Computed values

## rhombohedral Ag3 N1 O3 Se1 in R3c, #161, Ge<sub>N</sub>, sublattice concentration 1/4
DFT-HSE06 results
remark: doubtful: it includes the strain energy of another functional's geometry
substitutional energy: 0.20 eV

## orthorhombic Mg1 O3 V1 in Cmcm, #63, Ta<sub>V</sub>, sublattice concentration 1/6
DFT-r2SCAN results
substitutional energy: 0.47 eV

## rhombohedral BaBiO3 in R-3, Se substituting for O, 1 in 18
DFT-HSE06 results
substitutional energy: 2.63 eV

## monoclinic O8 Sr2 Ti3 in C2/m, #12, Sc<sub>Ti</sub> (site 2 of 2), sublattice concentration 1/6
DFT-r2SCAN results
substitutional energy: 1.85 eV

## FeSn2 in I4/mcm, Nb substituting for Fe, 1 in 8
optB88-vdW results
remark: not the ground state; doubtful: it includes the strain energy of another functional's geometry
substitutional energy: -0.09 eV

## SnSi5C4Ge2 in Pmm2, B substituting for C (site 1 of 4), 1 in 16
DFT-PBEsol results
substitutional energy: -0.57 eV

## tetragonal O4 Si1 Zn2 in I-42d, #122, Ti<sub>Si</sub>, sublattice concentration 1/4
DFT-PBEsol results
substitutional energy: -0.34 eV

## orthorhombic O5 Ta2 in Cmmm, #65, Y<sub>Ta</sub>, sublattice concentration 1/8
AM05 results
remark: doubtful: it includes the strain energy of another functional's geometry
substitutional energy: 2.84 eV

## Mo1 Nb1 S2 Se2, As<sub>S</sub> (next to 1 Mo and 2 Nb) in a sheet, sublattice concentration 1/12
DFT-PBEsol results
substitutional energy: 2.21 eV

## monoclinic Te3 Zr1 in P2<sub>1</sub>/m, #11, S<sub>Te</sub> (site 1 of 3), sublattice concentration 1/24
r²SCAN+rVV10 results
substitutional energy: -0.73 eV

## Co1 Pt1 Se4, Al<sub>Co</sub> in a sheet, sublattice concentration 1/6
DFT-HSE06 results
substitutional energy: -1.20 eV

## orthorhombic Pd1 Si1 Ti1 in Pnma, #62, Nb<sub>Ti</sub>, sublattice concentration 1/8
DFT-PBEsol results
substitutional energy: 0.46 eV